{"formula": "La4Ra3O9", "sg": "Cc", "xc": "HSE06 hybrid DFT", "calculated minimum direct band gap [eV]": 5.11}
{"formula": "MoVTi3", "sg": "C2/m", "case": "(311) slab", "xc": "r2SCAN meta-GGA", "workfunction [eV]": 4.37}
{"formula": "TiMg4N4", "sg": "P-1", "case": "(10-1) slab", "xc": "G0W0 from r2SCAN, with the vacuum from r2SCAN", "depth of the G0W0 conduction band minimum below the vacuum level at the most stable surface [eV]": 2.18, "G₀W₀ ionization energy (IE) of the lowest-energy facet [eV]": 5.20}
{"formula": "NiCo2Ge2", "sg": "Pmma", "case": "(211) slab, NM calculation", "xc": "DFT (PBEsol)", "workfunction [eV]": 4.79}
{"formula": "In2ZnSeS3", "sg": "P1", "xc": "r2SCAN+rVV10", "enthalpy of formation [eV/atom]": -0.79}
{"formula": "NaAlTi3O8", "sg": "Cm", "case": "(010) surface", "xc": "r2SCAN meta-GGA", "γ_surf [J m⁻²]": 0.95}
{"formula": "Cr5O12", "sg": "Pbcn", "xc": "r2SCAN+U", "ρ [g/cm3]": 3.71, "decomposition energy (negative if stable) [meV atom⁻¹]": 15}
{"formula": "BiAg3Se4", "sg": "C2/m", "xc": "r2SCANh", "calculated energy band gap [eV]": 0.00}
{"formula": "Ba4SnS5", "sg": "R-3m", "case": "(10-110) surface", "xc": "band alignment in G0W0 (on r2SCAN's bands)", "remark": "the crystal distorts in a learned potential", "G0W0 ionization potential [eV]": 4.74, "electron affinity from one-shot GW [eV]": 2.35}
{"formula": "Ba2Si5N8", "sg": "Pmn21", "case": "Mg interstitial", "xc": "r2SCAN, against HSE06's band edges", "energy separation between the deepest defect level and the nearest band edge [eV]": 1.51}
{"formula": "Al5Ti2Sc", "sg": "I4/mmm", "xc": "revTPSS", "enthalpy of formation [eV/atom]": -0.44}
{"formula": "BiIrNa", "sg": "P4/nmm", "xc": "r2SCAN meta-GGA", "volume per atom [Å^3/atom]": 22.8}
{"formula": "TcZr2", "sg": "Cmcm", "case": "(001) slab", "xc": "r2SCAN meta-GGA", "γ_surf [J m⁻²]": 1.93}
{"formula": "ordered ZnSiSb0.5As1.5", "sg": "C2", "xc": "r2SCANh", "calculated energy band gap [eV]": 1.49}
{"formula": "Cu2SmGe2", "sg": "I4/mmm", "xc": "r2SCAN meta-GGA", "elongation of the Wulff polyhedron": 1, "degree of flatness of the equilibrium particle shape": 1.384, "surface area fraction of the dominant form on the equilibrium crystal shape [%]": 69, "weighted surface energy γ̄ (Wulff shape) [J m⁻²]": 1.15, "5 nm particle formation energy [eV/atom]": -0.422, "sphericity (Wulff construction)": 0.90}
{"formula": "TaHfN2", "sg": "Pbcm", "xc": "DFT (PBEsol)", "shear modulus [GPa]": 184, "Young's modulus of elasticity [GPa]": 462}